{"formula": "Ti5TaAu2", "sg": "P-4m2", "xc": "DFT (LDA)", "cell volume per atom [Å³ per atom]": 16}